Compound & Symmetry & Functional & Magnetization M [μB/atom] \\
\hline
Ce3O & P4/nmm & r2SCAN meta-GGA & 0.00 \\
Lu2SCl4 & No. 52 & r2SCAN meta-GGA & 0.00 \\